Calculated properties

Formula  Symmetry  Method  Result
RbTl3Br4  Im-3m  r2SCAN+rVV10  formation energy -1.21 eV/atom
TcP  P6_3/mmc  r2SCAN meta-GGA  formation energy -0.45 eV/atom
Lu2RuCF2  Immm  r2SCAN+rVV10  share of sunlight that a flat surface absorbs 58 %; plasmonic quality −ε1/ε2 at 633 nm 0.00; reflectance at 633 nm 37 %; contrast of the reflectance between polarisations at 633 nm 12 points
Ni3CdInS2  R-3m  r2SCAN meta-GGA  density 6.89 g/cm³; energy above competing phases 18 meV/atom
SrAg5In  I-4m2  r2SCAN meta-GGA  volume 21.0 Å³/atom
ordered SiI0.5Cl0.5  P3m1  HSE06 hybrid DFT  calculated least direct gap 1.49 eV
LuCuSe2  Pnma  r2SCAN with spin-orbit coupling  spin splitting at the valence edge in r2SCAN 0.000 meV; Rashba coefficient of the valence edge in r2SCAN 0.00 eV Å; spin splitting at the conduction edge in r2SCAN 0.000 meV; Rashba coefficient of the conduction edge in r2SCAN 0.00 eV Å; valley splitting of the valence edge in r2SCAN 0.000 meV
Li6HgBi  R-3m  r2SCAN+rVV10  volume 17.8 Å³/atom
LiMgSn4  I4/mcm  r2SCAN meta-GGA  formation energy -0.03 eV/atom
LaSn2  Cmmm  r2SCAN meta-GGA  volume 29.7 Å³/atom
IrSbAs  P2_1/c  r2SCAN meta-GGA  magnetic moment 0.00 μB/atom
LiPd  P-6m2  phonons alone in PBEsol, at 300 K  mean free path of electrons at 300 K 32.5 nm
Ba2LuSbO6  Fm-3m  a calculation of effective masses (r2SCAN on HSE06's structure, without spin-orbit coupling)  mean hole mass 2.76 mₑ; density-of-states mass of the electrons 0.37 mₑ; electron mass in the lightest direction 0.38 mₑ; electron mass in the heaviest direction 0.38 mₑ; electrons' distance to the next band at their edge 0.87 eV; density-of-states mass of the holes 8.77 mₑ
Si2OBr2  C2/m  HSE06 hybrid DFT  calculated band gap 1.65 eV
La2ZnSiO6  R-3  r2SCAN meta-GGA  formation energy -3.12 eV/atom
Pt3Sb  I4/mmm  r2SCAN meta-GGA  volume 16.8 Å³/atom